crystal & system & method & remark & result \\
\hline
Zn-substituted wurtzite BeO (33.3% cation-site substitution) & zero pressure, one Be$_{32}$Zn$_{16}$O$_{48}$ SQS, single-domain state & DFT (PBEsol) & not checked against measurements & stress-form piezoelectric constant (e33) 0.67 C/m2; stress-form piezoelectric constant (e31) -0.39 C/m2; stress-form piezoelectric constant (e15) -0.25 C/m2; e31,f -0.61 C/m2 \\
Sc-substituted wurtzite GaN (25% cation-site substitution) & zero pressure, one Ga$_{36}$Sc$_{12}$N$_{48}$ SQS, single-domain state & r2SCAN meta-GGA & not checked against measurements & stress-form piezoelectric constant (e33) 1.43 C/m2; stress-form piezoelectric constant (e31) -0.49 C/m2; stress-form piezoelectric constant (e15) -0.25 C/m2; e31,f -1.11 C/m2 \\
Mg-substituted wurtzite ZnO (8.33% cation-site substitution) & zero pressure, one Zn$_{44}$Mg$_4$O$_{48}$ SQS, single-domain state & DFT (PBEsol) & not checked against measurements & stress-form piezoelectric constant (e33) 1.27 C/m2; stress-form piezoelectric constant (e31) -0.64 C/m2; stress-form piezoelectric constant (e15) -0.49 C/m2; e31,f -1.29 C/m2 \\
Ti-doped polar orthorhombic ZrO$_2$ (Pca2₁) with Ti on 6.25% of cation sites & coherently strained (001) film, +1% biaxial, disorder represented by one Zr$_{30}$Ti$_2$O$_{64}$ quasirandom cell, single ferroelectric domain, 1-axis long, 3-axis parallel to the fluorite-referenced polarization & DFT (PBEsol) & not checked against measurements & stress-form piezoelectric constant (e33) -2.15 C/m2; stress-form piezoelectric constant (e31) -3.05 C/m2; stress-form piezoelectric constant (e32) -2.39 C/m2; stress-form piezoelectric constant (e15) -0.56 C/m2; stress-form piezoelectric constant (e24) 0.66 C/m2 \\
Gd-substituted wurtzite GaN (16.7% cation-site substitution) & zero pressure, one Ga$_{40}$Gd$_8$N$_{48}$ SQS, single-domain state & r2SCAN meta-GGA & not checked against measurements & stress-form piezoelectric constant (e33) 1.14 C/m2; stress-form piezoelectric constant (e31) -0.52 C/m2; stress-form piezoelectric constant (e15) -0.32 C/m2; e31,f -0.96 C/m2 \\
polar Pca2₁ phase of HfO$_2$ with 6.25 cat.% La and compensating vacancies on 1.56% of O sites & coherently strained (111) film, -2% biaxial, disorder represented by one Hf$_{30}$La$_2$O$_{63}$ quasirandom cell, single ferroelectric domain, 1-axis long, 3-axis parallel to the fluorite-referenced polarization & r²SCAN+rVV10 & not checked against measurements & stress-form piezoelectric constant (e33) -1.85 C/m2; stress-form piezoelectric constant (e31) -1.25 C/m2; stress-form piezoelectric constant (e32) -1.71 C/m2; stress-form piezoelectric constant (e15) -0.42 C/m2; stress-form piezoelectric constant (e24) 0.63 C/m2 \\
polar Pca2₁ phase of ZrO$_2$ with 6.25 cat.% Gd and compensating vacancies on 1.56% of O sites & coherently strained (001) film, -3% biaxial, disorder represented by one Zr$_{30}$Gd$_2$O$_{63}$ quasirandom cell, single ferroelectric domain, 1-axis long, 3-axis parallel to the fluorite-referenced polarization & r2SCAN meta-GGA & not checked against measurements; functionals disagree widely & stress-form piezoelectric constant (e33) 0.75 C/m2 \\
polar orthorhombic (Pca21) Hf0.5Zr0.5O2 with Zn on 3.12% of the cation sites and compensating vacancies on 1.56% of the O sites & stress-free, one quasi-random Zr16Hf15ZnO63 cell, single domain, axis 1 the long one and 3 along the polarization as counted from fluorite & r2SCAN meta-GGA & not checked against measurements & stress-form piezoelectric constant (e33) -1.22 C/m2; stress-form piezoelectric constant (e31) -1.78 C/m2; stress-form piezoelectric constant (e32) -1.65 C/m2; stress-form piezoelectric constant (e15) -0.26 C/m2; stress-form piezoelectric constant (e24) 0.64 C/m2 \\